the reaction SiH4* → SiH3* + H* on Si-terminated C54-TiSi2(111) precovered with 8.8 Br per nm², 1.36 nm² cell
functional: optB88-vdW//rev-vdW-DF2
remark: not checked against measurements; the surface itself rearranges; the layer rearranges into a lower form than its reference; an adsorbed state may be short-lived; the layer has a lower arrangement that the search missed; the search may have missed a lower arrangement of the layer; may include a further rebuilding of the surface; the layer is metastable
Δ_rE for separately adsorbed species: 0.37 eV

Langmuir–Hinshelwood step cyclo[C(CHCH₂)CHCHCHCH](a) + O(a) → cyclo[C(CHCH)CHCHCHCH](a) + OH(a) over Ru(101̄1)
functional: rev-vdW-DF2
remark: not checked against measurements
Δ_rE for separately adsorbed species: 0.31 eV